Formula, Symmetry, Case, Method, Result
Ti₃MoIr₂, Cmmm, -, HISS, theoretical E_gap 0.0 eV
Mg₃RhGa₂, Immm, +1% [100] uniaxial strain, DFT-PBEsol, V/N 18 Å³ per atom
BeZn₂HgTe₄, P4̄2m, -, DFT-HSE06, theoretical E_gap 1.7 eV
HfAu₂Cu, P4/mmm, -, DFT-HSE06, theoretical E_gap 0.0 eV